Formula & Symmetry & System & Method & Remark & Result \\
\hline
Ba$_2$GeS$_4$ (101) & Pnma, #62 & top layer 2 S, then Ba, S and Ge, from the bulk band edges & HSE06 & - & valence band maximum below the vacuum level 5.47 eV \\
Ag$_2$SnSe$_2$S & Cmc2$_1$, #36 & F at the S position & r²SCAN+rVV10 with HSE06 band edges & - & (1−/1+) thermodynamic transition level above the valence band edge 0.32 eV; (1−/1+) thermodynamic transition level below the conduction band edge 0.50 eV \\
monoclinic zirconium oxide & - & C–F defect pair (C$_{O}$–F$_{O}$) & HSE06 & shallow levels aren't counted & minimum stable charge -1 e \\
strontium selenite (010) & Pnma, #62 & top layer O, then SrSeO & r2SCAN & - & γ$_{surf}$ 0.53 J/m² \\
Ba3ZnAl4 & Pmmn & (100) surface, ending in Al over Ba3ZnAl2 & r2SCAN & - & γ$_{surf}$ 0.62 J/m² \\
zinc-blende InAs & F-43m & interstitial As & HSE06 & - & (0/1+) thermodynamic transition level above the valence band edge 0.43 eV; donor ionization energy (0/1+) 0.00 eV \\
K$_3$Ag$_3$As$_2$ & R-3m, #166 & K interstitial & HSE06 & - & (0/1+) thermodynamic transition level above the valence band edge 1.61 eV; donor ionization energy (0/1+) 0.03 eV \\
4H-SiC & P63mc & B on Si's site next to Ga on Si's site & HSE06 & - & acceptor ionization energy (1−/0) 0.45 eV; (1−/0) thermodynamic transition level below the conduction band edge 2.69 eV; (2−/1−) thermodynamic transition level above the valence band edge 0.98 eV; (2−/1−) thermodynamic transition level below the conduction band edge 2.16 eV \\